Co₅LaP₂ in Immm; DFT-r2SCAN; unscreened Drude plasma frequency ħω_p: 2.86 eV; minimum Drude plasma frequency over polarization directions: 2.49 eV; lowest plasmon excitation energy: 17.07 eV; plasmonic figure of merit −ε′/ε″ at 633 nm: 0.15; αs (opaque sample): 42 %; light transmittance τv of a 10 nm layer: 25 %
ZnCuTi₂ in P4/mmm; DFT-r2SCAN; mean atomic volume: 14.9 A^3/atom
Ni₄CoSc₅ in P4/mmm; DFT-r2SCAN; occupation n_3d per Sc atom: 2.0; occupied Sc 3d band center relative to the Fermi level: -2.14 eV; occupation n_3d per Co atom: 7.9; occupied Co 3d band center relative to the Fermi level: -1.94 eV; occupation n_3d per Ni atom: 8.9; occupied Ni 3d band center relative to the Fermi level: -2.12 eV
NbHfSb in Pmmn; DFT-r2SCAN; occupation n_5d per Hf atom: 3.2; occupied Hf 5d band center relative to the Fermi level: -2.37 eV; occupation n_4d per Nb atom: 4.4; occupied Nb 4d band center relative to the Fermi level: -2.27 eV; occupation n_5s per Sb atom: 1.4; occupied Sb 5s band center relative to the Fermi level: -10.83 eV